DFT results

When TaSnS8 (P422) is calculated with PET-OMat-S (machine-learned potential), the polycrystalline shear modulus in the Voigt-Reuss-Hill approximation is 24.06 GPa, the Young's modulus (Voigt–Reuss–Hill average) is 60.60 GPa, the C11 is 86.30 GPa, the C12 is 38.64 GPa, the C13 is 13.41 GPa and the C33 is 78.90 GPa. We ran r2SCAN on Zr2Si3CGe4 (R3m) (remark: doubtful: it includes the strain energy of another functional's geometry) and found that its ΔH_f is 0.26 eV atom⁻¹.